At the PBE level, NaLiAl2O4 in Pc (-1% biaxial strain in the (100) plane) shows a longest Al–neighbour distance in the first coordination sphere of 1.801 angstrom and a strain along the (100) plane normal of 0.627 %. At the PBE level, Sc2Mo4Al3C3 in Cmcm (+0.8% biaxial strain in the (001) plane) shows a longest Al–neighbour distance in the first coordination sphere of 2.814 angstrom and a strain along the (001) plane normal of -0.581 %.